Computed values

According to r2SCAN, Ba3Si2Se2 (P21/m) has an enthalpy of formation of -1.51 eV atom⁻¹.
At the r2SCAN+rVV10 level, CuAu-I ordered InGaAs<sub>2</sub> (P-4m2, tetragonal) shows an enthalpy of formation of -0.38 eV atom⁻¹.
At the r2SCAN+rVV10 level, Cs<sub>2</sub>Ta<sub>2</sub>Te<sub>3</sub>Se<sub>3</sub> (C2, monoclinic) shows an enthalpy of formation of -0.95 eV atom⁻¹.
According to r2SCANh, LiRh<sub>2</sub>O<sub>4</sub> (P2/m, monoclinic) has an enthalpy of formation of -1.17 eV atom⁻¹.
At the r2SCAN+rVV10 level, LaAc<sub>2</sub>BiO<sub>4</sub>Te<sub>2</sub> (Cm, monoclinic) shows an enthalpy of formation of -2.73 eV atom⁻¹.
At the r2SCAN level, Nd<sub>7</sub>Ni<sub>6</sub>In<sub>2</sub>Sn (Amm2, orthorhombic) shows an enthalpy of formation of -0.45 eV atom⁻¹.
According to r2SCAN, MgAl6O10 (Cm) has an enthalpy of formation of -3.25 eV atom⁻¹.
At the r2SCAN level, Ca<sub>2</sub>PdC<sub>6</sub> (P-3m1, trigonal) shows an enthalpy of formation of -0.20 eV atom⁻¹.